PBE0-D3(BJ) on r²SCAN+rVV10 geometries predicts that the reaction In-O + HCl → In-Cl + H-O of one molecule with one In-O bond in amorphous InGaZnO4 (at one 2.15 Å bond picked as typical, with the attacked In bonded to 5 O, and the leaving O to 1 Ga, 1 Zn and 2 In at angles of 105°, 106° and 120° to the bond) (remark: a learned potential made the glass; the molecule falls apart with no barrier) has a calculated gap of the cell at Γ (in the product) of 3.36 eV.
HISS + one-dimensional multiphonon theory with HSE06 coupling predicts that a Vac_Hf-H_i pair in monoclinic HfO2 (P21/c) (net magnetization 1 μB (q = 0), 0 μB (q = -1)) (remark: the host also self-traps holes; from an extrapolated curve; near or past the s-wave limit, so it only shows fast capture; such values missed their lab check badly, and real capture can be far faster) has a direct multiphonon capture cross-section at 300 K (hole capture at charge -1) of 1.1e-13 cm².
ωB97X-D3(BJ) predicts that the transition state of the gas-phase protolysis MoCp2Cl2 + N2H4 → Mo(NH2NH)CpCl2 + CpH (triplet-state reaction, step 1 out of 2) has a H-C distance (bond that the reaction forms) of 1.99 Å and a H-C Mayer bond order (bond that the reaction forms) of 0.15.
DFT (PBEsol) gives the band of the O-H stretch of OH bonded to two Al (the lower in wavenumber of 2 such; one mode per cell) at the reacting site before the step O-H* + SiPh(OMe)3 → O-SiPh(OMe)2* + MeOH on hydroxylated (0001) surface of α-Al2O3 at a bridging OH coverage of 15.3 nm⁻² (1.4 nm² per periodic cell) (remark: not checked against measurements) an infrared intensity (per cell, field normal to the surface) of 6.7 km/mol.